Computed values

compound	symmetry	functional	result	experiment
tetragonal sodium sulfide	P4/nmm	r²SCAN	calculated density 1.99 g/cm3; cohesive energy E_c 2.90 eV/atom	Na2S (C1, Fm-3m): density 1.856 g/cm³; Na2S (Fm-3m): cohesive energy 2.94 eV per atom (heats of formation)
tetragonal CaPdH2	P4/mmm	r²SCAN	calculated density 5.12 g/cm3; decomposition energy (negative if stable) 12 meV/atom; density of states at the Fermi energy 0.24 per eV per atom	-
trigonal MnZn2P2	P-3m1	r2SCAN+rVV10	calculated density 4.94 g/cm3; decomposition energy (negative if stable) 66 meV/atom; cohesive energy E_c 3.08 eV/atom	-
trigonal ScCuZnP2	P3m1	r²SCAN	calculated density 4.82 g/cm3; decomposition energy (negative if stable) -21 meV/atom; cohesive energy E_c 4.06 eV/atom	-
monoclinic BaTh2C6	C2/m	vdW-DF3-opt2	calculated density 7.32 g/cm3; decomposition energy (negative if stable) 101 meV/atom; density of states at the Fermi energy 0.38 per eV per atom	-
tetragonal Li2PdH2	I4/mmm	HSE	calculated density 4.14 g/cm3	-
Bi2Te3	P-3m1	r2SCAN+D4	calculated density 7.38 g/cm3; decomposition energy (negative if stable) -60 meV/atom	Bi2Te3 (tellurobismuthite, R-3m): density 7.642 g/cm³
orthorhombic BaPtN	Cmcm	r²SCAN	calculated density 8.30 g/cm3; cohesive energy E_c 4.80 eV/atom; density of states at the Fermi energy 0.417 per eV per atom	-